{"formula": "BeIBr", "sg": "P3m1", "xc": "rev-vdW-DF2", "net magnetic moment μ [μB per atom]": 0.00}
{"formula": "CsTaO3", "sg": "Pmma", "xc": "r2SCAN meta-GGA", "volume [Å^3/atom]": 19.5}
{"formula": "Li11Ta3O9F4", "sg": "Cm", "xc": "HSE06 hybrid DFT", "calculated lowest direct bandgap [eV]": 2.82}
{"formula": "ZrBrCl", "sg": "C2/m", "xc": "r2SCAN meta-GGA", "calculated energy gap [eV]": 0.71}
{"formula": "TlCuHfS3", "sg": "Cmcm", "xc": "r2SCAN+rVV10", "remark": "without LO-TO splitting", "highest optical phonon frequency at Γ [cm⁻¹]": 353}
{"formula": "BaNiTe2", "sg": "P4/nmm", "xc": "r2SCAN+rVV10", "density [g/cm³]": 6.48, "crystal binding energy relative to isolated atoms [eV atom⁻¹]": 4.12, "Fermi-level density of states [per eV per atom]": 0.501}
{"formula": "GeSi", "sg": "P6_3mc", "xc": "r2SCAN meta-GGA", "volume [Å^3/atom]": 21.3}
{"formula": "CrAsO4", "sg": "Cmmm", "xc": "r2SCAN meta-GGA", "maximum magnetic moment on an individual atom [μB]": 2.32, "magnetization [T]": 0.00, "E(lowest non-FM order) − E(FM) [meV per magnetic atom]": -61}
{"formula": "HgSb2S4", "sg": "C2/m", "xc": "r2SCAN, of the electrons alone", "optical birefringence": 0.535, "optical refractive index": 3.036}
{"formula": "Bi12TiO20", "sg": "I23", "xc": "an optimally tuned hybrid (PBE-based)", "tuned amount of Fock exchange in the short range [%]": 18.5, "quadratic spread of the Wannier function used to tune the functional [Å²]": 1.56}
{"formula": "wurtzite CuI", "sg": "P6_3mc", "xc": "HSE06 hybrid DFT", "heat of formation [eV atom⁻¹]": -0.38, "measured": "CuI (marshite, F-43m): formation enthalpy = -67.8 kJ/mol (298 K)"}
{"formula": "Ga3O3(AsO4)", "sg": "R3m", "xc": "HSE06 hybrid DFT", "volume [Å^3/atom]": 11.6}
{"formula": "Cs2MnSnCl6", "sg": "P4/mmm", "xc": "r2SCAN+rVV10", "m*_DOS,e [m_e]": 0.67, "electron effective mass in the lightest direction [m_e]": 0.38, "maximum directional electron effective mass [m_e]": 0.93, "energy of the next band above the CBM at the same k-point, relative to the CBM [eV]": 0.16, "density of states effective mass of holes mdh [m_e]": 0.37, "lowest hole effective mass in any crystal direction [m_e]": 0.12}
{"formula": "Ti2O3(OH)2·2H2O", "sg": "C2/m", "xc": "the Bethe-Salpeter equation (on r2SCAN's bands)", "BSE binding energy of the lowest singlet exciton [eV]": 1.281, "energy separation from S1 to the first bright excitonic state [meV]": 191, "offset above S1 of the lowest singlet exciton that is not optically dark [meV]": 0.000, "total oscillator strength of the lowest bright exciton [per nm³]": 2.86, "first bright exciton's oscillator strength in its most strongly absorbed polarisation [per nm³]": 8.6, "exciton singlet–triplet splitting [meV]": 26.2}
{"formula": "FrLaO2", "sg": "P6_3/mmc", "xc": "DD-RSH-CAM with spin-orbit coupling", "calculated DD-RSH-CAM minimum direct gap minus fundamental gap [eV]": 0.00}
{"formula": "Ti6C", "sg": "R-3m", "xc": "GGA-PBEsol", "electrical resistivity of a square nanowire 8 nm wide at 300 K [uOhm cm]": 57.1}
{"formula": "Nb5Sb4", "sg": "I4/m", "xc": "r2SCAN meta-GGA", "net magnetic moment μ [μB per atom]": 0.00}
{"formula": "Na5NTe", "sg": "P4/mmm", "xc": "r2SCAN meta-GGA", "heat of formation [eV atom⁻¹]": -0.31}
{"formula": "AgZnScS3", "sg": "R3m", "xc": "r2SCAN meta-GGA", "polar well depth [meV atom⁻¹]": 0.5, "polarisation switching energy barrier Eb [meV atom⁻¹]": 4.0}
{"formula": "LiMgIn", "sg": "Pmma", "xc": "GGA-PBEsol", "volume [Å^3/atom]": 20.5}
{"formula": "CsHgBO3", "sg": "P2_13", "xc": "a calculation of effective masses (r2SCAN on HSE06's structure, without spin-orbit coupling)", "energy separation between the VBM and the opposite-spin valence band edge [eV]": 0.00}
{"formula": "Pr2MgAu5Zn2", "sg": "R-3m", "xc": "r2SCAN meta-GGA", "remark": "4f moments left out", "net magnetic moment μ [μB per atom]": 0.00}
{"formula": "LiThSi", "sg": "P-62m", "xc": "r2SCAN meta-GGA", "density [g/cm³]": 6.80, "E_compound − E_competing phases [meV atom⁻¹]": 53, "crystal binding energy relative to isolated atoms [eV atom⁻¹]": 4.54, "Fermi-level density of states [per eV per atom]": 0.58}
{"formula": "GaSCl", "sg": "Pnnm", "xc": "r2SCAN+D4", "smallest energy separation to the next band among states near the valence band maximum [eV]": 0.00, "lowest hole effective mass in any crystal direction [m_e]": 1.08, "largest principal effective mass of holes [m_e]": 12.09, "separation ΔE between the top valence band and the next lower band at the hole band edge [eV]": 0.01, "hole effective mass averaged in the layer plane [m_e]": 1.65, "energy separation between the CBM and the opposite-spin conduction band edge [eV]": 0.00}